Q: What does harmonic transition-state theory on RPBE//rev-vdW-DF2 give for the reaction AlH3(N(CH3)3)* → AlH2(N(CH3)3)* + H* on Ru(0001) precovered with 1.3 hfac per nm² (1.59 nm² cell, hfac: hexafluoroacetylacetonate) (remark: may be too fast, as any rise to the separated fragments isn't counted)?
A: The base-10 logarithm of the reaction probability per incident gas molecule at 300 °C, if not blocked by the layer is 0.0.

Task: estimate the rev-vdW-DF2 on r2SCAN+rVV10 geometries result for one He atom in amorphous Sc2O3 (at one cell's bottleneck, in a ring of 4 Sc and 4 O atoms, centred 1.51 Å from the nearest atom of the undisturbed glass, closest contact He to Sc 2.15 Å) (remark: not checked against measurements; a learned potential made the glass; bonds of the glass change; a lower path may be missing).
Answer: permeation energy barrier ΔE_perm (top of the easiest pathway through the glass, with the free gas as zero) 1.87 eV and overall diffusion barrier along the optimal minimum-energy path (MEP) through the glass, referenced to the lowest-energy site 1.58 eV

Q: What does HSE06 give for polar Pca2₁ Hf0.5Zr0.5O2 with cation-site fractions of 6.25% Sr and 6.25% W (σ = 0, single SQS configuration, Hf14Zr14Sr2W2O64) (remark: not checked against measurements)?
A: The calculated band gap E_g (counting any defect levels) is 4.16 eV.

Q: What does RPBE on rescaled r2SCAN geometries give for B migration by the interstitial mechanism in NiSi (Pnma) (remark: not checked against measurements; one hop wasn't confirmed by a DFT saddle, so a barrier may be higher)?
A: The E_m in the (001) plane (w/o ZPE) is 0.95 eV and the ZPE-corrected (001) in-plane migration barrier (ZPE from r2SCAN) is 0.94 eV.

Task: estimate the r2SCAN result for a Zn atom (bonded to 4 O; 3.35 Å from the defect) at an O vacancy (charge +2; the missing O was bonded to 1 In and 3 Zn; nearest metals Zn at 2.0 Å, Zn at 2.1 Å, Zn at 2.5 Å, In at 2.8 Å and In at 2.9 Å) in amorphous In-Zn oxide (In:Zn = 1:2) (remark: such values missed their lab check; a learned potential made the glass; includes a lasting rearrangement of the glass).
Answer: electric quadrupole interaction constant C_Q(⁶⁷Zn) 12.8 MHz and electric field gradient asymmetry parameter 0.77

Task: estimate the r2SCAN+rVV10 result for a shorted thin-film capacitor of wurtzite-structured Zn0.67Mg0.33O(0001) with Si-terminated NiSi2(111) as top and bottom electrodes (8 cation planes thick, ordered alloy with zigzag chains of the rarer cation, fluorite-type NiSi2 strained to fit the film, abrupt single-domain model, planes counted from the interface that the polarization points away from) (remark: not checked against measurements).
Answer: plane-resolved DOS at E = E_F in cation plane no. 1 0.012 per eV per cation, plane-resolved DOS at E = E_F in cation plane no. 2 0.0051 per eV per cation, plane-resolved DOS at E = E_F in cation plane no. 3 0.0047 per eV per cation, plane-resolved DOS at E = E_F in cation plane no. 4 0.0044 per eV per cation, plane-resolved DOS at E = E_F in cation plane no. 5 0.0044 per eV per cation and plane-resolved DOS at E = E_F in cation plane no. 6 0.0047 per eV per cation

Q: What does r2SCAN ΔSCF on HSE06 geometries give for an O atom (bonded to 2 Si at 1.72 to 1.80 Å and 1 Ga at 1.96 Å; 0.8 Å from the defect's centre; 1.4 Å into the amorphous SiO2 from the interface at the N face (000-1) of GaN) at an O vacancy (charge +2; 1.7 Å into the amorphous SiO2 from the interface at the N face (000-1) of GaN) in a stack of SiO2 on the polar faces of GaN (remark: atoms' shifts narrowly missed their lab check; one small model of the interface; atoms move off their sites)?
A: The O 1s chemical shift from the average binding energy in the bulk-like region of the amorphous SiO2 in the absence of the defect is 2.34 eV.

Q: What does PBEsol ΔSCF on r2SCAN+rVV10 geometries give for an O atom (in CO; bonded to C) of reacted COS (split into CO (on Co) and S (on Co)) on bare Co(0001) (coverage 1.19 per nm²) (remark: its lab check passed, but had no case like this; other products may be lower)?
A: The O 1s BE (vs. E_F, one-point calibration to experiment) is 530.78 eV.